Calculated properties

Sb8Te3S9 [P-1]
functional: HSE06+D3
enthalpy of formation: -0.23 eV per atom

Hf3GeO8 [I-42m]
functional: r2SCAN+rVV10
bulk modulus: 235 GPa

PtCd2In [P63/mmc], (10-10) slab
functional: RPBE
electron work function: 3.80 eV

Ca2Mn3O8 [C2/m], (31-1) slab
functional: r2SCAN
remark: with the H2O split
ΔE_ads(H2O) at a metal/metalloid cation site: -1.20 eV
ΔΔE_ads(CO − H2O) at a metal/metalloid ion site: 0.87 eV

praseodymium orthovanadate (PrVO4) [I41/amd]
functional: r2SCAN+rVV10
enthalpy of formation: -3.27 eV per atom

Ni5Ge2 [P63cm], Cl interstitial (Cl_i)
functional: r2SCAN
partial atomic volume of a single added Cl atom: 16.4 Å³
change in total magnetic moment of the cell on adding one Cl atom: 0.00 μ_B

Fe4Ga [I4/m], (121) slab
functional: RPBE
DFT-RPBE adsorption energy E_ads of O: -0.68 eV
DFT-RPBE adsorption energy E_ads of C: 1.57 eV
DFT-RPBE ΔΔE_ads(C − O): 2.248 eV

CaDyZn17 [R3m]
functional: r2SCAN
remark: 4f moments left out
magnetic moment per atom: 0.00 μB per atom